| Crystal | Symmetry | System | Functional | Remark | Result |
|---|---|---|---|---|---|
| gas-phase dissociation MgEt(NH2) → MgEt + NH2 | - | - | CCSD(T)//ωB97X-D3(BJ) | not checked against measurements | bond dissociation energy at 0 K 3.63 eV |
| the Σ3 (110)/(114)[1-10] asymmetric tilt grain boundary in diamond-cubic Si | - | - | DFT-PBEsol | not checked against measurements; may depend on the cell's size | interfacial energy of the grain boundary 0.359 J/m2 |
| amorphous SiCN:H dielectric whose H atomic fraction is 39% (represented by Si₃₆N₂₂C₂₈H₅₄) | - | reaction Si-H + H2O → Si-OH + H2 of one molecule with one Si-H bond, scission of one typical 1.49 Å bond, first shell of attacked Si: 1 H + 1 N + 2 C, of departing H: 1 Si | rev-vdW-DF2 on r2SCAN+rVV10 geometries | the same calculation in r2SCAN+rVV10 missed its lab check on reaction energies; the glass is a bond-switching model | reaction energy E_rxn (w.r.t. the isolated molecule and bare glass, by-product outgassed, negative if downhill) -0.88 eV |
| OH-terminated amorphous SiO₂ (4.1 OH nm⁻²) | - | band of the Si-O stretch of OH bonded to Si (mixed with the motion of the slab's own bonds; the higher in wavenumber of 2 such; 2 modes per cell) at the reacting site after the step O-H* + SiMe3(NMe2) → O-SiMe2(NMe2)* + CH4, 1.5 nm² supercell | r2SCAN+rVV10 | not checked against measurements; one small patch, and a learned potential made the glass; noisy force constants; the product may have lower forms | IIR per cell (E ⊥ surface) 130 km/mol |
| CH2CN adsorbed on Si-terminated TaSi2(10-12) | - | - | rev-vdW-DF2 | - | net Bader charge of the adsorbate -1.93 e; change in work function due to adsorption of one adsorbate per 1.53 nm² -0.13 eV; highest-frequency harmonic mode of the adsorbate 3124 cm^-1 |
| clean (0001) facet of Ru | - | reaction [C5H6O2]H* + Ru(EtCp)(NC4H4) → [C5H6O2]Ru(NC4H4)* + EtCpH (Ru(EtCp)(NC4H4) = (ethylcyclopentadienyl)(pyrrolyl)ruthenium) at a full inhibitor layer of acetylacetone (enol) (bound by Hacac → C5H7O2* + ½ H2; 2.5 per nm²), 1.57 nm² surface unit cell | optB88-vdW//r2SCAN+rVV10 | not checked against measurements; from a constrained structure, not a true saddle | ΔE‡ relative to the separated reactants 2.72 eV; energy barrier with respect to the adsorbed state 3.84 eV |
| single calcium adatom on suspended monolayer HfS₂ (1T polytype) without defects | - | - | RPBE on r2SCAN+rVV10 geometries | the same calculation in r2SCAN+rVV10 missed its lab check | maximum binding energy over all sites, relative to the free atom (positive = bound) 2.97 eV |
| hydroxylated α-Al₂O₃(0001) surface with 15.3 bridging OH groups per nm² | - | O atom (in C3H9HfO3; bonded to C and Hf; accepting an H bond from O; one of 3 alike) of the adsorbed product of the step O-H* + Hf(OMe)4 → O-Hf(OMe)3* + MeOH, adsorbate coverage of 0.73 per nm² | r2SCAN on r2SCAN+rVV10 geometries | the product may have lower forms | ground-state partial charge on O from Bader analysis -1.24 e; atoms-in-molecules (AIM) charge on O with the core vacancy present and its charge counted -0.72 e; change in adsorbate Bader electron population from the ground state to the core-hole state (overestimates electron transfer) 0.16; difference between the highest and lowest initial-state O 1s shifts of like atoms 0.22 eV |
| gaseous ZnH(hmds) | - | name: (bis(trimethylsilyl)amido)hydridozinc | r2SCAN-D4//ωB97X-D3(BJ) | not checked against measurements; the ion is at best metastable | adiabatic electron affinity 0.07 eV; vertical detachment energy (VDE) of the anion 1.25 eV |
| amorphous In-Ga-Zn-O (In:Ga:Zn = 2:1:3) | - | Zn atom (bonded to 4 O; 3.50 Å from the defect) (the higher in coupling of 2 such) at interstitial H (charge -1; as H on metal; nearest metals In at 1.8 Å, In at 2.5 Å, In at 2.9 Å, In at 3.2 Å and Zn at 3.3 Å) | HSE06 on r2SCAN geometries | such values missed their lab check; a learned potential made the glass; usually not the lowest form at this charge | ⁶⁷Zn NMR quadrupolar coupling parameter C_Q 34.4 MHz |
| BH₂OH* → BH₂* + OH* on Mo(321) | - | - | rev-vdW-DF2 | - | B-O bond length in the transition state (breaking bond) 2.05 Å; abs(ν_imag) at the TS, rigid slab 330 cm^-1; net charge on the adsorbate at the saddle point (Bader partitioning) -1.04 e; ZPE correction to the forward barrier -0.06 eV |
| TiSi₂ | Fddd, No. 70 | substitutional Sn impurity at the Si site, chemical-potential range limited by precipitation of the pure elements or by vacancies forming spontaneously, without other compounds as competing phases | RPBE on r2SCAN geometries | not checked against measurements | defect formation energy of dissolved Sn, Ti-rich chemical potentials, bulk Sn reference 0.58 eV; defect formation energy of dissolved Sn, Si-rich chemical potentials, bulk Sn reference 1.35 eV |
| clean (111) facet of Cu | - | trichloro(propyl)silane adsorbed, 0.88 nm² slab cell, gas phase at 10 Pa | transition-state theory on r2SCAN+rVV10 | - | log10 θeq of the intact molecule at 250 °C, neglecting reactions -6.4 |
| wurtzite AlN with Sc on 41.7% of the cation sites, with the dopants filling adjacent basal planes in turn | - | stress-free, Al28Sc20N48 cell | r2SCAN+rVV10 | this method missed its lab check | piezoelectric coupling coefficient kt^2 10.9 % |
| amorphous HfO2 with 6.7 OH per nm² | - | reaction [C5H7O2]* + HfCp2Me2 → Me* + [C5H7O2]Hf(C5H5)2Me* (HfCp2Me2 = bis(cyclopentadienyl)dimethylhafnium) at a full inhibitor layer of acetylacetone (enol) (bound by Hacac + OH* → C5H7O2* + H2O; 3.3 per nm²), 1.19 nm² cell | optB88-vdW//r2SCAN+rVV10 | not checked against measurements; a product has no bond to the surface, and might desorb; one patch of a glass that a learned potential made | final-state energy with products adsorbed, relative to reactants at infinite separation -0.30 eV |
| gaseous Pt(acac)2 | - | name: bis(acetylacetonato)platinum | ωB97X-D3(BJ) | - | distance from central Pt to ligand O 1.989 Å; minimum O-Pt-O angle 85 degrees; maximum O–Pt–O valence angle 180 degrees |